ScInGa2B4N8 [C2] was studied in HSE06 hybrid DFT (remark: doubtful: it includes the strain energy of another functional's geometry), where its mixing energy relative to InGaB2N4 and ScGaB2N4 in the I-4 structure equals 4.084 meV per atom.